Task: estimate the DD-RSH-CAM result for Mn_i in GaAl3P4 in P-43m, No. 215 (an ordered alloy) (remark: this charge state isn't settled).
Answer: nearest-neighbour Mn–P distance, charge state +2 2.43 Å, nearest-neighbour Mn–P distance, charge state +1 2.42 Å and nearest-neighbour Mn–P distance, charge state 0 2.43 Å